We ran r²SCAN+rVV10 on PtSr2P (P21/m) and found that its mean Bader basin volume V_Bader of Sr is 20.5 Å³, its mean Bader basin volume V_Bader of Pt is 33.6 Å³ and its mean Bader basin volume V_Bader of P is 29.4 Å³.

When Ga2ZnIr2TiLi2 (P-4m2) is calculated with r2SCAN, the mean Bader basin volume V_Bader of Li is 3.1 Å³, the mean Bader basin volume V_Bader of Ti is 10.4 Å³, the mean Bader basin volume V_Bader of Ir is 24.9 Å³, the mean Bader basin volume V_Bader of Zn is 13.7 Å³ and the mean Bader basin volume V_Bader of Ga is 15.1 Å³.

We ran r2SCAN on Ag3TeS3 (P21/m) and found that its mean Bader basin volume V_Bader of Ag is 20.6 Å³, its mean Bader basin volume V_Bader of Te is 32.6 Å³ and its mean Bader basin volume V_Bader of S is 23.0 Å³.

We ran r2SCAN on IrNaK2F6 (I4/m) and found that its mean Bader basin volume V_Bader of K is 19.0 Å³, its mean Bader basin volume V_Bader of Na is 7.3 Å³, its mean Bader basin volume V_Bader of Ir is 13.6 Å³ and its mean Bader basin volume V_Bader of F is 14.6 Å³.

We ran r²SCAN+U on CrAl3Ca4SiBO14 (P1) and found that its mean Bader basin volume V_Bader of Ca is 12.1 Å³, its mean Bader basin volume V_Bader of Al is 3.5 Å³, its mean Bader basin volume V_Bader of Cr is 8.2 Å³, its mean Bader basin volume V_Bader of Si is 2.8 Å³, its mean Bader basin volume V_Bader of B is 1.3 Å³ and its mean Bader basin volume V_Bader of O is 15.6 Å³.

We ran r2SCAN on ZnMg3Sc4 (P4/mmm) and found that its mean Bader basin volume V_Bader of Sc is 16.7 Å³, its mean Bader basin volume V_Bader of Mg is 26.2 Å³ and its mean Bader basin volume V_Bader of Zn is 30.7 Å³.

When NiAl (C2/m) is calculated with r2SCAN, the mean Bader basin volume V_Bader of Ni is 18.5 Å³ and the mean Bader basin volume V_Bader of Al is 6.7 Å³.

When ZnPt6Ba2As (C2/m) is calculated with r2SCAN, the mean Bader basin volume V_Bader of Ba is 25.4 Å³, the mean Bader basin volume V_Bader of Pt is 23.1 Å³, the mean Bader basin volume V_Bader of Zn is 13.8 Å³ and the mean Bader basin volume V_Bader of As is 16.4 Å³.

We ran r²SCAN+rVV10 on WNbSeS3 (Pm) and found that its mean Bader basin volume V_Bader of Nb is 12.3 Å³, its mean Bader basin volume V_Bader of W is 13.7 Å³, its mean Bader basin volume V_Bader of Se is 24.0 Å³ and its mean Bader basin volume V_Bader of S is 22.2 Å³.

When Mg3PtGa3Si2 (P-62m) is calculated with r2SCAN, the mean Bader basin volume V_Bader of Mg is 6.1 Å³, the mean Bader basin volume V_Bader of Pt is 27.3 Å³, the mean Bader basin volume V_Bader of Ga is 16.9 Å³ and the mean Bader basin volume V_Bader of Si is 28.7 Å³.

When CuPd2Nb (I4/mmm) is calculated with r2SCAN, the mean Bader basin volume V_Bader of Nb is 13.2 Å³, the mean Bader basin volume V_Bader of Pd is 16.5 Å³ and the mean Bader basin volume V_Bader of Cu is 12.3 Å³.

When GaNiCa (Pnma) is calculated with r2SCAN, the mean Bader basin volume V_Bader of Ca is 13.6 Å³, the mean Bader basin volume V_Bader of Ni is 19.5 Å³ and the mean Bader basin volume V_Bader of Ga is 21.5 Å³.

When Ga2InCdSr (I-4m2) is calculated with r2SCAN, the mean Bader basin volume V_Bader of Sr is 20.4 Å³, the mean Bader basin volume V_Bader of Cd is 24.2 Å³, the mean Bader basin volume V_Bader of In is 25.8 Å³ and the mean Bader basin volume V_Bader of Ga is 24.1 Å³.

We ran r2SCAN on LaMgCu5 (Pnma) and found that its mean Bader basin volume V_Bader of La is 21.4 Å³, its mean Bader basin volume V_Bader of Mg is 6.7 Å³ and its mean Bader basin volume V_Bader of Cu is 16.8 Å³.

When AlY5 (P4/mmm) is calculated with r2SCAN, the mean Bader basin volume V_Bader of Y is 28.7 Å³ and the mean Bader basin volume V_Bader of Al is 34.6 Å³.

When ZnTa4C2As (P-6m2) is calculated with r2SCAN, the mean Bader basin volume V_Bader of Ta is 13.3 Å³, the mean Bader basin volume V_Bader of Zn is 18.7 Å³, the mean Bader basin volume V_Bader of C is 11.5 Å³ and the mean Bader basin volume V_Bader of As is 18.9 Å³.

We ran r2SCAN on In4CuY (Cmcm) and found that its mean Bader basin volume V_Bader of Y is 18.4 Å³, its mean Bader basin volume V_Bader of Cu is 16.8 Å³ and its mean Bader basin volume V_Bader of In is 25.0 Å³.

We ran r²SCAN+U on CuP2O6 (copper metaphosphate) (C2/c) and found that its mean Bader basin volume V_Bader of Cu is 8.9 Å³, its mean Bader basin volume V_Bader of P is 2.8 Å³ and its mean Bader basin volume V_Bader of O is 14.5 Å³.

When K2CdZnF6 (Fm-3m) is calculated with r2SCAN, the mean Bader basin volume V_Bader of K is 19.4 Å³, the mean Bader basin volume V_Bader of Cd is 13.5 Å³, the mean Bader basin volume V_Bader of Zn is 8.2 Å³ and the mean Bader basin volume V_Bader of F is 14.8 Å³.

When C15H11AsOS2 (Cc) is calculated with r²SCAN+rVV10, the mean Bader basin volume V_Bader of C is 11.4 Å³, the mean Bader basin volume V_Bader of H is 6.6 Å³, the mean Bader basin volume V_Bader of As is 23.3 Å³, the mean Bader basin volume V_Bader of O is 13.7 Å³ and the mean Bader basin volume V_Bader of S is 26.8 Å³.

We ran r²SCAN+rVV10 on Ag2AlGeTe4 (Pmn21) and found that its mean Bader basin volume V_Bader of Ag is 25.1 Å³, its mean Bader basin volume V_Bader of Al is 8.7 Å³, its mean Bader basin volume V_Bader of Ge is 23.4 Å³ and its mean Bader basin volume V_Bader of Te is 41.5 Å³.

We ran r2SCAN on AlNi3Fe (C2/m) and found that its mean Bader basin volume V_Bader of Fe is 11.9 Å³, its mean Bader basin volume V_Bader of Ni is 12.9 Å³ and its mean Bader basin volume V_Bader of Al is 5.7 Å³.

When CuAg3F7 (Cc) is calculated with r²SCAN+U, the mean Bader basin volume V_Bader of Ag is 17.0 Å³, the mean Bader basin volume V_Bader of Cu is 9.6 Å³ and the mean Bader basin volume V_Bader of F is 12.9 Å³.

When Sr3Ag3Au2 (Cmcm) is calculated with r2SCAN, the mean Bader basin volume V_Bader of Sr is 20.8 Å³, the mean Bader basin volume V_Bader of Ag is 29.5 Å³ and the mean Bader basin volume V_Bader of Au is 31.7 Å³.